Computed values

barite-type BaBeF₄ by DFT (r2SCAN) → field gradient Vzz (Ba) 8.18 ×10²¹ V/m², field gradient's asymmetry (Ba) 0.36, quadrupole coupling size (Ba) 46.7 MHz, highest NQR line (Ba) 23.8 MHz, field gradient Vzz (Be) -0.126 ×10²¹ V/m², field gradient's asymmetry (Be) 0.45
RbAg₄Br₇ (Immm) by r²SCAN+rVV10 → field gradient Vzz (Rb) -0.82 ×10²¹ V/m², field gradient's asymmetry (Rb) 0.24, quadrupole coupling size (Rb) 2.63 MHz, highest NQR line (Rb) 1.33 MHz
Ti2FeAl (P4/mmm) by DFT (r2SCAN) → field gradient Vzz (Ti) 0.15 ×10²¹ V/m², field gradient's asymmetry (Ti) 0.00, quadrupole coupling size (Ti) 0.910 MHz, highest NQR line (Ti) 0.195 MHz, field gradient Vzz (Fe) 0.43 ×10²¹ V/m², field gradient's asymmetry (Fe) 0.00
Cu2SbF8 (C2/m) by r²SCAN+U → field gradient Vzz (Cu) -9.40 ×10²¹ V/m², field gradient's asymmetry (Cu) 0.25, quadrupole coupling size (Cu) 50.0 MHz, highest NQR line (Cu) 25.2 MHz, field gradient Vzz (Sb) 8.85 ×10²¹ V/m², field gradient's asymmetry (Sb) 0.33
CoRh₂Se₄ (C2/m) by DFT (r2SCAN) → field gradient Vzz (Co) 3.75 ×10²¹ V/m², field gradient's asymmetry (Co) 0.06, quadrupole coupling size (Co) 38.0 MHz, highest NQR line (Co) 8.15 MHz, field gradient Vzz (Rh) 3.74 ×10²¹ V/m², field gradient's asymmetry (Rh) 0.40
RhPtGa (Pnma) by DFT (r2SCAN) → field gradient Vzz (Rh) -2.63 ×10²¹ V/m², field gradient's asymmetry (Rh) 0.20, field gradient Vzz (Ga) 5.69 ×10²¹ V/m², field gradient's asymmetry (Ga) 0.10, quadrupole coupling size (Ga) 23.5 MHz, highest NQR line (Ga) 11.8 MHz
C₁₀H₂₂Cl₄N₂Pt (P2₁/c) by r²SCAN+rVV10 → field gradient Vzz (N) -1.47 ×10²¹ V/m², field gradient's asymmetry (N) 0.70, quadrupole coupling size (N) 0.728 MHz, highest NQR line (N) 0.673 MHz
Au₃In₂Si (Cmcm) by DFT (r2SCAN) → field gradient Vzz (In) -3.85 ×10²¹ V/m², field gradient's asymmetry (In) 0.83, quadrupole coupling size (In) 71.9 MHz, highest NQR line (In) 11.3 MHz, field gradient Vzz (Si) -1.40 ×10²¹ V/m², field gradient's asymmetry (Si) 0.86
WPd₂ (Immm) by DFT (r2SCAN) → field gradient Vzz (W) -5.52 ×10²¹ V/m², field gradient's asymmetry (W) 0.61, field gradient Vzz (Pd) -3.74 ×10²¹ V/m², field gradient's asymmetry (Pd) 0.35, quadrupole coupling size (Pd) 59.7 MHz, highest NQR line (Pd) 17.5 MHz
TlCaZrF7 (Cmcm) by DFT (r2SCAN) → field gradient Vzz (Tl) -6.58 ×10²¹ V/m², field gradient's asymmetry (Tl) 0.64, field gradient Vzz (Ca) -1.37 ×10²¹ V/m², field gradient's asymmetry (Ca) 0.83, quadrupole coupling size (Ca) 1.35 MHz, highest NQR line (Ca) 0.268 MHz
Bi₂AlCrO₆ (R3) by r²SCAN+U → field gradient Vzz (Al) 0.43 ×10²¹ V/m², field gradient's asymmetry (Al) 0.00, quadrupole coupling size (Al) 1.51 MHz, highest NQR line (Al) 0.453 MHz, field gradient Vzz (Cr) 0.44 ×10²¹ V/m², field gradient's asymmetry (Cr) 0.00
GdYZn₂As₂O₂ (P4mm) by DFT (r2SCAN) → field gradient Vzz (Gd) 14.9 ×10²¹ V/m², field gradient's asymmetry (Gd) 0.00, quadrupole coupling size (Gd) 457 MHz, highest NQR line (Gd) 228 MHz, field gradient Vzz (Y) 9.05 ×10²¹ V/m², field gradient's asymmetry (Y) 0.00
Sc3ZnO (P63/m) by DFT (r2SCAN) → field gradient Vzz (Sc) -1.95 ×10²¹ V/m², field gradient's asymmetry (Sc) 0.35, quadrupole coupling size (Sc) 10.4 MHz, highest NQR line (Sc) 2.19 MHz, field gradient Vzz (Zn) -0.29 ×10²¹ V/m², field gradient's asymmetry (Zn) 0.00
CrMn₃Ga₂C₂ (P3m1) by DFT (r2SCAN) → field gradient Vzz (Cr) 3.82 ×10²¹ V/m², field gradient's asymmetry (Cr) 0.00, quadrupole coupling size (Cr) 13.9 MHz, highest NQR line (Cr) 6.93 MHz
MgIn₂Ga₃ (C2/c) by DFT (r2SCAN) → field gradient Vzz (Mg) 0.84 ×10²¹ V/m², field gradient's asymmetry (Mg) 0.13, quadrupole coupling size (Mg) 4.03 MHz, highest NQR line (Mg) 1.21 MHz, field gradient Vzz (In) -3.72 ×10²¹ V/m², field gradient's asymmetry (In) 0.51
MoRh₂B₄ (Immm) by DFT (r2SCAN) → field gradient Vzz (Mo) 4.44 ×10²¹ V/m², field gradient's asymmetry (Mo) 0.01, quadrupole coupling size (Mo) 2.36 MHz, highest NQR line (Mo) 0.709 MHz, field gradient Vzz (Rh) 3.21 ×10²¹ V/m², field gradient's asymmetry (Rh) 0.28
Ba₃Mg₇Al₂ (R3̄m) by DFT (r2SCAN) → field gradient Vzz (Al) -2.12 ×10²¹ V/m², field gradient's asymmetry (Al) 0.00, quadrupole coupling size (Al) 7.50 MHz, highest NQR line (Al) 2.25 MHz
CaLaAgTe₃ (P2₁/m) by r²SCAN+rVV10 → field gradient Vzz (La) 1.20 ×10²¹ V/m², field gradient's asymmetry (La) 0.78, quadrupole coupling size (La) 5.99 MHz, highest NQR line (La) 1.20 MHz
TiTaAlC (P63mc) by DFT (r2SCAN) → field gradient Vzz (C) 0.25 ×10²¹ V/m², field gradient's asymmetry (C) 0.00
Zr₂AsPS₂ (Imm2) by DFT (r2SCAN) → field gradient Vzz (Zr) -2.35 ×10²¹ V/m², field gradient's asymmetry (Zr) 0.61, quadrupole coupling size (Zr) 10.0 MHz, highest NQR line (Zr) 2.83 MHz, field gradient Vzz (As) 18.3 ×10²¹ V/m², field gradient's asymmetry (As) 0.59
W₂Cr₃Mn (R3̄m) by DFT (r2SCAN) → field gradient Vzz (Mn) -2.45 ×10²¹ V/m², field gradient's asymmetry (Mn) 0.25, quadrupole coupling size (Mn) 19.6 MHz, highest NQR line (Mn) 5.79 MHz
YCuSbO (P4/nmm) by DFT (r2SCAN) → field gradient Vzz (Sb) -20.7 ×10²¹ V/m², field gradient's asymmetry (Sb) 0.00, quadrupole coupling size (Sb) 271 MHz, highest NQR line (Sb) 81.3 MHz, field gradient Vzz (O) 1.08 ×10²¹ V/m², field gradient's asymmetry (O) 0.00
Fr₂CoS₂ (Ibam) by r²SCAN+rVV10 → field gradient Vzz (Fr) -13.2 ×10²¹ V/m², field gradient's asymmetry (Fr) 0.05, field gradient Vzz (Co) -2.74 ×10²¹ V/m², field gradient's asymmetry (Co) 0.35, quadrupole coupling size (Co) 27.8 MHz, highest NQR line (Co) 5.88 MHz
LiAgCu₂O₂ (Ibam) by DFT (r2SCAN) → field gradient Vzz (Li) -0.135 ×10²¹ V/m², field gradient's asymmetry (Li) 0.15, quadrupole coupling size (Li) 0.131 MHz, highest NQR line (Li) 0.066 MHz, field gradient Vzz (Ag) -12.8 ×10²¹ V/m², field gradient's asymmetry (Ag) 0.08